Simulation summary

Compound  Symmetry  Case  Functional  Remark  Result
Hf3Fe  Pm-3n  -  PBEsol+SOC  not the ground state  net moment 0.3 μB/atom
Ca4N2Se  Cmcm, #63  at 15 gigapascals  r2SCAN meta-GGA  -  calculated smallest direct gap 1.506 eV